Calculated properties

At the LDA+SOC level, GaAuSr₄ [P4/mmm] shows a density of states within about 0.2 eV of the Fermi level of 0.868 states/eV per atom. At the r²SCAN-L level, CuAgPt₂ [P4mm] shows a density of states within about 0.2 eV of the Fermi level of 0.778 states/eV per atom and a mean Fermi velocity of 4.351 10⁵ m/s. According to HSE, Ti3Co [Immm] (+1.5% shear strain between [100] and [001]) has a density of states within about 0.2 eV of the Fermi level of 0.775 states/eV per atom, a mean Fermi velocity of 3.348 10⁵ m/s, an energy relative to the unstrained cell of 0.780 meV/atom and a shear stress of 1.107 GPa. At the r²SCAN+D3(BJ) level, Sr4AgAs [P2/m] (on the lattice of Ba4AgAs) shows a density of states within about 0.2 eV of the Fermi level of 0.682 states/eV per atom.